Calculated properties

PBEsol run on (110)-oriented CuSn4 surface (Ccce, No. 68), 8.3 Å thick film finished: γ_surf = 0.53 J m-2
PBE0@PBE run on (11-20)-oriented CdBeSeTe surface (P3m1, No. 156), 8.3 Å thick film finished: calculated direct gap E_g,dir = 3.270 eV
LAK run on Zr2Ti3Nb (P-6m2, No. 187) finished: electronic density of states near the Fermi level (within about 0.4 eV) = 1.047 states/eV per atom
r²SCAN run on FeCo3B2 (Fmm2, No. 42), point defect Ru_Fe, substitution level 1/6 (remark: doubtful: it includes the strain energy of another functional's geometry) finished: energy of substitution = 0.69 eV